HSE06 predicts that Ca$_3$O$_7$Sn$_2$ in I4/mmm, tetragonal (cell parameters taken from Ca$_3$V$_2$O$_7$) has a calculated band gap of 6.17 eV.
HSE06 gives AlB$_4$N$_5$ in I$\bar{4}$, tetragonal (uniaxial strain ∥ [001]: -1.5%) a calculated band gap of 5.29 eV.
vdW-DF2 predicts that Ir$_2$LaZn$_2$ in I4/mmm, tetragonal has a calculated band gap of 0.00 eV.
r²SCAN predicts that Al$_2$GaInN$_4$ in C2/m, monoclinic (uniaxial strain ∥ [001]: +1.5%) has a calculated band gap of 2.64 eV.